We ran r2SCANh on the calcium holmium sulfide CaHo₂S₄ [Pnma] and found that its energy of formation is -2.47 eV/atom.